Computed values

Q: What does r²SCAN ΔSCF on r²SCAN+rVV10 geometries give for an N atom (bonded to 3 C, and to Si of the surface) of intact adsorbed NEt3 on dried amorphous SiO2, with strained, exposed Si and 1.4 free OH per nm² (coverage 0.69 per nm²) (remark: not checked against measurements; one small patch, and a learned potential made the glass; the surface is metastable, as it has a lower form)?
A: The core-level N 1s binding-energy shift (relative to N bonded to 3 C in gaseous NEt3) is 2.45 eV, the initial-state part of the N 1s shift (relative to N bonded to 3 C in gaseous NEt3) is 3.55 eV and the final-state (screening) part of the N 1s shift (relative to N bonded to 3 C in gaseous NEt3) is -1.10 eV.